Simulation summary

cubic platinum diarsenide (space group Pa-3) | GGA-PBEsol | shear modulus (Hill average) 91.45 GPa | Young's modulus (Hill average) 229.5 GPa | elastic constant C11 325.0 GPa | elastic constant C12 71.58 GPa | elastic constant C44 73.35 GPa | Poisson's ratio (Hill average) 0.255
orthorhombic molybdenum (space group Ibam) | GGA-PBEsol | theoretical band gap 0.0 eV [experiment: Mo (phase not stated): band gap 0 eV (a metal, no gap)]
rhombohedral NiGaF₆ (space group R-3) | SCAN+rVV10 | density of states within about 0.2 eV of the Fermi level 0.483 states/eV per atom | spin polarisation near the Fermi level 100 %
monoclinic LiHg₂TlTe₂Se₂ (space group C2) | GAM | volume 35 Å³/atom
rhombohedral ordered GaAs₀.₄Sb₀.₆ (space group R3m) | DFT-LDA | theoretical band gap 0.0 eV
tetragonal AuGaSiSe₄ (space group I-4) | GGA-PBEsol | hole mass (harmonic mean over directions) 0.268 m_e | shear modulus (Hill average) 19.41 GPa | Young's modulus (Hill average) 50.08 GPa | elastic constant C11 58.33 GPa | elastic constant C12 22.30 GPa
rhombohedral Li₆As₂O₆SeS (space group R3) | MACE-MPA-0 (machine-learned potential) (remark: doubtful: it relaxed to a cell whose proportions differ from the given one's by over 8%) | bulk modulus 28 GPa
orthorhombic ordered Ga₀.₅Al₀.₅P₀.₅Sb₀.₅ (space group Pmm2) | PET-MAD-S 1.6 (machine-learned potential) | formation energy -0.4 eV/atom
rhombohedral ordered Mg₀.₂Cd₀.₈S₀.₄Se₀.₆ (space group R3m) | r2SCAN meta-GGA | volume 27 Å³/atom
tetragonal ordered Rb₀.₅Na₀.₅MgP (space group P4mm) | DFT-LDA | theoretical band gap 1.2 eV
monoclinic Mg₂Cd₄TeSSe₄ (space group C2/m) | r2SCAN meta-GGA | lattice constant a 6.942 Å | lattice constant b 12.02 Å | lattice constant c 6.919 Å | density 5.941 g/cm³ | mean distance to the nearest neighbour 2.747 Å | β of the conventional cell 109.4 °
cubic aluminum nitride (space group Fm-3m), -1% biaxial strain in the (110) plane | GGA-PBEsol | static dielectric constant 17 [experiment: unstrained AlN (wurtzite, P63mc): static permittivity 9.14]